Crystal; Case; Functional; Remark; F 1s core-electron binding-energy shift relative to molecular SF4 in the gas phase, F bound to S, mean over 4 atoms [eV]
clean (-111)-oriented monoclinic ZrO2 surface; "F atom (in F3S; bonded to S, and to Zr of the surface; F-S 1.86 Å, F-surface Zr 2.29 Å) of reacted SF4 (split into F3S (on O and Zr) and F (on Zr)), coverage 0.75 per nm²"; HSE06 ΔSCF on r²SCAN+rVV10 geometries; "not checked against measurements; other products may be lower"; -3.48